GeSe, sheet / PBE / in-plane ⟨Y_2D⟩: 34.81 N/m
molybdenum diselenide, two-dimensional crystal / PBE / in-plane ⟨Y_2D⟩: 101.4 N/m
germanium monosulfide, two-dimensional crystal / PBE (remark: doubtful: it relaxed to a cell whose proportions differ from the given one's by over 8%) / in-plane ⟨Y_2D⟩: 18.07 N/m
GaN, sheet / PET-OMat-S (machine-learned potential) / in-plane ⟨Y_2D⟩: 104.6 N/m